Q: What does r²SCAN give for pabstite (BaSnSi3O9)?
A: The rms displacement at 298 K (Ba, c) is 0.131 Å, the rms displacement at 298 K (Ba, perpendicular to c) is 0.092 Å, the rms displacement at 298 K (Sn, c) is 0.060 Å, the rms displacement at 298 K (Sn, perpendicular to c) is 0.067 Å, the rms displacement at 298 K (Si, c) is 0.069 Å and the rms displacement at 298 K (Si, perpendicular to c) is 0.064 Å.

Q: What does r²SCAN give for Ti3ZnN (Cmcm)?
A: The rms displacement at 298 K (Ti, a) is 0.062 Å, the rms displacement at 298 K (Ti, b) is 0.065 Å, the rms displacement at 298 K (Ti, c) is 0.064 Å, the rms displacement at 298 K (Zn, a) is 0.088 Å, the rms displacement at 298 K (Zn, b) is 0.070 Å and the rms displacement at 298 K (Zn, c) is 0.067 Å.

Q: What does r2SCAN+U give for BaVOF4 (Fdd2)?
A: The rms displacement at 298 K (O, a) is 0.110 Å, the rms displacement at 298 K (O, b) is 0.127 Å, the rms displacement at 298 K (O, c) is 0.162 Å, the rms displacement at 298 K (F, a) is 0.132 Å, the rms displacement at 298 K (F, b) is 0.126 Å and the rms displacement at 298 K (F, c) is 0.122 Å.

Q: What does r²SCAN give for Sr2InRuO6 (P21/c)?
A: The rms displacement at 298 K (Ru, a) is 0.054 Å, the rms displacement at 298 K (Ru, b) is 0.054 Å, the rms displacement at 298 K (Ru, c) is 0.055 Å, the rms displacement at 298 K (O, a) is 0.088 Å, the rms displacement at 298 K (O, b) is 0.093 Å and the rms displacement at 298 K (O, c) is 0.090 Å.

Q: What does r²SCAN give for orthorhombic cobalt ditelluride (Pnnm)?
A: The rms displacement at 298 K (Co, a) is 0.078 Å, the rms displacement at 298 K (Co, b) is 0.078 Å, the rms displacement at 298 K (Co, c) is 0.078 Å, the rms displacement at 298 K (Te, a) is 0.077 Å, the rms displacement at 298 K (Te, b) is 0.075 Å and the rms displacement at 298 K (Te, c) is 0.081 Å.

Q: What does r²SCAN give for CaMg6ZnO8 (P4/mmm)?
A: The rms displacement at 298 K (O, c) is 0.070 Å and the rms displacement at 298 K (O, perpendicular to c) is 0.071 Å.

Q: What does r²SCAN give for lithium zirconium nitride (P-3m1)?
A: The rms displacement at 298 K (Li, c) is 0.087 Å, the rms displacement at 298 K (Li, perpendicular to c) is 0.096 Å, the rms displacement at 298 K (Zr, c) is 0.072 Å, the rms displacement at 298 K (Zr, perpendicular to c) is 0.055 Å, the rms displacement at 298 K (N, c) is 0.065 Å and the rms displacement at 298 K (N, perpendicular to c) is 0.064 Å.

Task: estimate the r²SCAN result for Zn4B2S6O25 (P-3).
Answer: rms displacement at 298 K (O, c) 0.115 Å and rms displacement at 298 K (O, perpendicular to c) 0.104 Å

Task: estimate the r2SCAN+rVV10 result for KEu2I5 (P21/c).
Answer: rms displacement at 298 K (K, a) 0.184 Å, rms displacement at 298 K (K, b) 0.194 Å, rms displacement at 298 K (K, c) 0.226 Å, rms displacement at 298 K (Eu, a) 0.132 Å, rms displacement at 298 K (Eu, b) 0.136 Å and rms displacement at 298 K (Eu, c) 0.138 Å

Q: What does r²SCAN give for potassium dithioferrate (C2/c)?
A: The rms displacement at 298 K (S, a) is 0.145 Å, the rms displacement at 298 K (S, b) is 0.149 Å and the rms displacement at 298 K (S, c) is 0.123 Å.

Q: What does r²SCAN give for CuHg2BSe4 (I-4)?
A: The rms displacement at 298 K (Cu, c) is 0.135 Å, the rms displacement at 298 K (Cu, perpendicular to c) is 0.134 Å, the rms displacement at 298 K (Hg, c) is 0.176 Å, the rms displacement at 298 K (Hg, perpendicular to c) is 0.156 Å, the rms displacement at 298 K (B, c) is 0.101 Å and the rms displacement at 298 K (B, perpendicular to c) is 0.096 Å.

Task: estimate the r²SCAN result for CsZnBP2O8 (P-1).
Answer: rms displacement at 298 K (Cs, a) 0.153 Å, rms displacement at 298 K (Cs, b) 0.155 Å, rms displacement at 298 K (Cs, c) 0.170 Å, rms displacement at 298 K (Zn, a) 0.108 Å, rms displacement at 298 K (Zn, b) 0.105 Å and rms displacement at 298 K (Zn, c) 0.099 Å

Q: What does r²SCAN give for wurtzite BeS (P63mc)?
A: The rms displacement at 298 K (Be, c) is 0.084 Å, the rms displacement at 298 K (Be, perpendicular to c) is 0.084 Å, the rms displacement at 298 K (S, c) is 0.069 Å and the rms displacement at 298 K (S, perpendicular to c) is 0.070 Å.

Q: What does r²SCAN give for La3InS6 (P21212)?
A: The rms displacement at 298 K (S, a) is 0.096 Å, the rms displacement at 298 K (S, b) is 0.096 Å and the rms displacement at 298 K (S, c) is 0.096 Å.

Task: estimate the r²SCAN result for SnNbS2 (P63/mmc).
Answer: rms displacement at 298 K (Sn, c) 0.114 Å, rms displacement at 298 K (Sn, perpendicular to c) 0.154 Å, rms displacement at 298 K (Nb, c) 0.069 Å, rms displacement at 298 K (Nb, perpendicular to c) 0.068 Å, rms displacement at 298 K (S, c) 0.075 Å and rms displacement at 298 K (S, perpendicular to c) 0.079 Å

Task: estimate the r2SCAN+rVV10 result for Cu2InGaTe4 (I-4).
Answer: rms displacement at 298 K (Cu, c) 0.127 Å, rms displacement at 298 K (Cu, perpendicular to c) 0.131 Å, rms displacement at 298 K (In, c) 0.116 Å, rms displacement at 298 K (In, perpendicular to c) 0.116 Å, rms displacement at 298 K (Ga, c) 0.111 Å and rms displacement at 298 K (Ga, perpendicular to c) 0.112 Å